Simulation summary

amorphous indium silicon oxide (In:Si = 5:1 in atomic ratio) with interstitial hydrogen, averaged over samples, Fermi level at E_C, chemical potential from ½H2; hybrid DFT (HSE06) (remark: a learned potential made the glass; the activation energy is too high, to judge by measurements on In-Ga-Zn oxides); ΔE_f(min) + ΔE_m(long-range) for charge state +1 0.04 eV
H_i in a-In-Al-Zn-O (In:Al:Zn = 3:1:2), 154-atom cell, configuration 5, Fermi energy at the conduction band edge, ½H2 reference; DFT (r2SCAN) (remark: a learned potential made the glass; the activation energy is too high, to judge by measurements on In-Ga-Zn oxides); ΔE_f(min) + ΔE_m(long-range) for charge state +1 0.08 eV
H interstitial defect in amorphous InGaZnO4, 168-atom cell, configuration 5, Fermi energy at the conduction band edge, ½H2 reference; hybrid DFT (HSE06) (remark: a learned potential made the glass; the activation energy is too high, to judge by measurements); ΔE_f(min) + ΔE_m(long-range) for charge state +1 0.22 eV